Computed values

triclinic MnSb<sub>2</sub>S<sub>4</sub> (space group No. 2), Cl dopant on a S site (Cl<sub>S</sub>) (site 2 of 4), 1 in 16 | rVV10 (remark: not the ground state) | substitution energy E<sub>sub</sub>: 0.1 eV